Task: estimate the transition-state theory on RPBE//r2SCAN+rVV10 result for the etch step (*Si)(*SiH)2Si(OH) + H2O(g) + NH3(g) → (*Si)(*SiH)Si(OH)2 + *SiH2 + NH3(g) (H2O breaking the Si-Si chain bond, with NH3 as the proton's relay) on H-covered Si(110) with one adatom bound to each topmost Si (supercell cross-section 1.25 nm²) (remark: r2SCAN+rVV10 missed its lab check on barriers).
Answer: log10 of the rate constant of crossing the barrier in s⁻¹ (from the adsorbed state, 25 °C) -31.5, log10 of the rate constant of crossing the barrier in s⁻¹ (from the adsorbed state, 250 °C) -13.4 and log10 of the rate constant of crossing the barrier in s⁻¹ (from the adsorbed state, 600 °C) -3.7

Q: What does transition-state theory on rev-vdW-DF2//r2SCAN+rVV10 give for the reaction Hf-O-H* + SiCl4 → Hf-O-SiCl3* + HCl (next cycle's ligand exchange; following O-H* + HfCl4 → O-HfCl3* + HCl and then O-HfCl3* + H2O → O-HfCl2(OH)* + HCl and then O-HfCl2(OH)* + H2O → O-HfCl(OH)2* + HCl and then O-HfCl(OH)2* + H2O → O-Hf(OH)3* + HCl; the grafted Hf is bonded to one O and one OH of the surface) on hydroxylated (101) surface of α-cristobalite SiO2, 4.9 OH nm⁻², all single silanols (periodic surface cell, 1.63 nm²) (remark: r2SCAN+rVV10 missed its lab check on barriers)?
A: The log10 of the rate constant of crossing the barrier in s⁻¹ (from an intermediate, 300 °C) is 5.3 and the log10 of the rate constant of crossing the barrier in s⁻¹ (from an intermediate, 400 °C) is 6.3.

Task: estimate the transition-state theory on HSE06-D3(BJ)//r2SCAN+rVV10 with a ωB97M-V cluster correction result for the reaction AsH3(g) → AsH2* + H* (dissociative adsorption) at two bonded surface atoms (bare Ge and bare Ge) on Si(110) with H termination away from the reaction site (periodic surface cell, 1.25 nm²) (remark: r2SCAN+rVV10 missed its lab check on barriers).
Answer: log10 of the rate constant of crossing the barrier in s⁻¹ (from the adsorbed state, 800 °C) 8.6 and log10 of the rate constant of crossing the barrier in s⁻¹ (from the adsorbed state, 1000 °C) 9.2